DFT (LDA) predicts that neutral interstitial C (Cᵢ) in NbMoC₂ (No. 164) (36-atom supercell) has a density of states within about 0.4 eV of the Fermi level of 0.525 states/eV per atom.

DFT (PBE) gives Li substituting for Au in LaAuSn (P63mc) (under +1.2% of biaxial strain in the (0001) plane, 8.33% Li) a density of states within about 0.4 eV of the Fermi level of 0.226 states/eV per atom.

DFT (PBE) predicts that Ti₃Mo₃Al₂C₄ (No. 156) has a density of states within about 0.4 eV of the Fermi level of 0.441 states/eV per atom.

DFT (r2SCAN) predicts that Nb₆BiSb (No. 200) has a density of states within about 0.4 eV of the Fermi level of 0.484 states/eV per atom.